DFT results

rev-vdW-DF2 run on HfMoSb4 (Cm), Sn substituting for Sb (next to 3 Hf and 2 Mo), 1 in 32 (remark: doubtful: it includes the strain energy of another functional's geometry) finished: substitution energy = 0.57 eV
HSE06 run on Zn2CdMgTe4 (Amm2, #38), Ga(Zn) defect, 1 in 8 (remark: doubtful: it includes the strain energy of another functional's geometry) finished: substitution energy = 1.34 eV
HSE06 run on GaIn2As2Sb (I-4m2, #119), Cd(In) defect, 1 in 10 (remark: doubtful: it includes the strain energy of another functional's geometry) finished: substitution energy = 0.78 eV
r2SCAN+D3(BJ) run on Hf4S5Se3 (P3m1), Sc substituting for Hf (site 2 of 4), 1 in 12 finished: substitution energy = 0.45 eV
r2SCAN+rVV10 run on 6R-TaS2, Fe(Ta) defect (site 1 of 2), 1 in 8 finished: substitution energy = 2.34 eV
r2SCAN+rVV10 run on TaCa2Na3O6 (Fddd, #70), S(O) defect (site 1 of 2), 1 in 12 finished: substitution energy = 3.31 eV
r2SCAN+D3(BJ) run on BaMgTe2O7 (Ama2), Se substituting for O (site 1 of 5), 1 in 28 (remark: doubtful: it includes the strain energy of another functional's geometry) finished: substitution energy = 3.09 eV
PBEsol run on SrLaAs2O8 (I-4), Pb substituting for As (site 1 of 2), 1 in 4 finished: substitution energy = 4.77 eV
HSE06 run on Zn2CdMg2O5 (I-4m2, #119), Au(Mg) defect, 1 in 10 (remark: doubtful: it includes the strain energy of another functional's geometry) finished: substitution energy = 7.27 eV
BEEF-vdW run on stannite Cu2ZnSiTe4 (I-42m), B substituting for Si, 1 in 4 (remark: doubtful: it includes the strain energy of another functional's geometry) finished: substitution energy = 1.09 eV
r2SCAN run on PdCoFe6 (R-3m, #166), Ru(Fe) defect (next to 1 Co, 10 Fe and 3 Pd), 1 in 24 finished: substitution energy = 0.85 eV
PBEsol run on La2YSnN (P2/m), Sc substituting for Y, 1 in 6 finished: substitution energy = 0.10 eV